Calculated properties

formula, functional, remark, result
melt-quenched amorphous Zr–W (61 at.% Zr and 39 at.% W), r²SCAN, a learned potential made the glass; some cells are partly ordered, harmonic heat capacity at 500 K 0.193 kJ/(kg K); harmonic heat capacity at 600 K 0.194 kJ/(kg K)
amorphous Zr88Y12 oxynitride with 23% N, r2SCAN+rVV10, a learned potential made the glass; this method failed its lab check; its conductivities tend to be low, thermal conductivity at 100 K from Allen-Feldman theory 0.495 W m-1 K-1; thermal conductivity at 150 K from Allen-Feldman theory 0.698 W m-1 K-1; thermal conductivity at 200 K from Allen-Feldman theory 0.839 W m-1 K-1; thermal conductivity at 250 K from Allen-Feldman theory 0.937 W m-1 K-1; thermal conductivity at 400 K from Allen-Feldman theory 1.09 W m-1 K-1; thermal conductivity at 500 K from Allen-Feldman theory 1.13 W m-1 K-1